First-principles data

| compound | space group | case | method | remark | result |
|---|---|---|---|---|---|
| Fe3B | I-42m | -3% (001) biaxial strain | HISS | - | DOS within ~0.4 eV of EF 0.254 states/eV per atom; spin polarisation near the Fermi level -22.42 %; largest single-site spin moment (m_max) 2.870 Bohr magnetons |
| NbFe2Co8 | C2/m | [010], [100] shear strain component = +5.4% | PBEsol+DMFT | - | maximum PM-phase persistent d-shell moment 1.633 Bohr magnetons; max. d-shell μ_inst 2.296 Bohr magnetons; quasiparticle mass enhancement 2.317 |
| Ni3Te4 | C2/m | under an applied pressure of 4.5 GPa | PBEsol | - | DOS within ~0.2 eV of EF 0.537 states/eV per atom |
| Hf3Si3N8 | C2 | +1% (001) biaxial strain | PBEsol | - | calculated lowest direct band-gap energy E_dir 1.840 eV |
| ordered Mg0.8Zn0.2Se0.2Te0.8 | Cm | +2.25% (001) biaxial strain | HSE06 | - | a-axis length 15.09 Å; cell parameter along the b axis 4.550 Å; lattice parameter c 10.86 Å; crystallographic density Dx 3.922 g/cm³; mean nearest-neighbor separation 2.688 Å; minimum first-shell distance around Zn 2.507 Å |
| ordered Sc2BiSe0.5S0.5 | I-4m2 | using the In4Bi2SeS cell parameters | rev-vdW-DF2 | - | DOS within ~0.2 eV of EF 0.696 states/eV per atom |
| Hg3S2Se | P-4m2 | ordered P-4m2 structure with 44% unlike-atom pairs | SG4 | - | energy relative to the P-4m2 ordering with 22% unlike pairs 0.701 meV/atom |
| Y2AuPt3 | P4mm | - | SevenNet-0 (machine-learned potential) | without LO-TO splitting | highest phonon wavenumber at q = 0 (without LO–TO splitting) 166 cm-1 |
| ordered Al0.75In0.25N | Pm-3m | - | r2SCAN | - | atomic volume 9.6 Å^3/atom |
| Ag4Sn | C2/m | +3.6% (100) biaxial strain | MACE-MPA-0 (machine-learned potential) | doubtful | strain energy Es 6.714 meV/atom; half-trace of the in-plane stress tensor (compression negative) 1.347 GPa |
| RuNi3Al4 | P4/mmm | - | r2SCAN | - | a-axis length 5.717 Å; lattice parameter c 2.973 Å; crystallographic density Dx 6.579 g/cm³; mean nearest-neighbor separation 2.499 Å |
| Na2Se5 | C2/m | - | r2SCAN+D3(BJ) | - | conduction-band effective mass 0.23 m_0 |
| Ca2PbO4 | I4/mmm | using the Ca2ZrO4 cell parameters | MGGAC | - | calculated lowest direct band-gap energy E_dir 3.224 eV |
| Ta2VFe3 | R-3m | - | PBEsol | - | magnetic moment per atom 0.35 Bohr magnetons per atom |
| Mn3Co3Ni2 | Immm | +2% (100) biaxial strain | r2SCAN | - | magnetic moment per atom 1.83 Bohr magnetons per atom |
| PbBi2Te2Se2 | P2/m | -3% uniaxial strain along [100] | rev-vdW-DF2 | - | strain energy Es 4.138 meV/atom; σ_uniaxial (tensile > 0) -1.345 GPa |
| Li4CoN2 | Immm | - | HSE06 | - | atomic volume 12.6 Å^3/atom |
| TiTaO4 | P2/c | - | MN15-L | - | largest single-site spin moment (m_max) 0.829 Bohr magnetons |
| Ga2S2Te | Immm | - | r2SCAN | - | DOS within ~0.2 eV of EF 0.204 states/eV per atom |
| RbIn2TiCl6 | R3 | -0.75% biaxial strain in the (0001) plane | MS-B86bl | - | DOS within ~0.2 eV of EF 0.493 states/eV per atom; spin polarisation near the Fermi level 100 %; largest single-site spin moment (m_max) 0.932 Bohr magnetons |
| Nb4FeCu3 | P4/mmm | - | r2SCAN | - | crystallographic density Dx 8.751 g/cm³; mean nearest-neighbor separation 2.694 Å; a-axis length 2.790 Å; lattice parameter c 15.06 Å; average distance from the Nb site to its first coordination shell 2.824 Å |
| TiMnIrPt | Pmmm | - | MACE-MPA-0 (machine-learned potential) | - | minimum optical phonon frequency ω_min at the Γ point (imaginary modes negative) 106.7 cm-1 |
| ramsdellite-type TiO2 | - | +2% (100) biaxial strain | PBEsol | - | strain energy Es 6.106 meV/atom; half-trace of the in-plane stress tensor (compression negative) 4.279 GPa |
| Y3RhAgPdGa3 | P-6 | +1.5% [11-20] uniaxial strain | PBEsol | - | atomic volume 19.4 Å^3/atom |